DFT results

## Na2Li2Mg2Sn6B9N9Se16 (P-6m2, hexagonal)
r²SCAN+rVV10 results
net spin moment: 0.0 μB per atom

## Cs3AgCu2Te2S (Cmcm, orthorhombic)
r²SCANh results
net spin moment: 0.0 μB per atom

## 1T-TaSe2
r²SCAN+D4 results
net spin moment: 0.0 μB per atom

## In2Ga7Te9 (C2/m, monoclinic)
r²SCAN+rVV10 results
net spin moment: 0.0 μB per atom